Computed values

trigonal CuAuBiSn₂ (P3m1); DFT (PBEsol); bulk modulus B0 71 GPa
orthorhombic CoPd₄In (Cmmm), at the lattice parameters of AuPd₄In; PET-OMat-S (machine-learned potential); bulk modulus B0 99 GPa
orthorhombic Rh₂Pt₇ (Fmmm); DFT (r2SCAN); bulk modulus B0 274 GPa
monoclinic In₂Ga₂Al₂SbN₅ (C2); PET-MAD-S 1.6 (machine-learned potential); bulk modulus B0 131 GPa
Ta5Cr2 (R-3m); PET-OMat-S (machine-learned potential); bulk modulus B0 198 GPa
rhombohedral Nb₃Ru₄In (R3̄m); PET-MAD-S 1.6 (machine-learned potential); bulk modulus B0 182 GPa
TiRu2Ga (Fm-3m), on the lattice of TiCo2Ga; PET-OMat-S (machine-learned potential); bulk modulus B0 379 GPa
cubic ordered Mg₀.₂₅Zn₀.₇₅Se (P4̄3m), at the lattice parameters of MgZn₃Po₄; PET-MAD-S 1.6+D3(BJ) (machine-learned potential); bulk modulus B0 11 GPa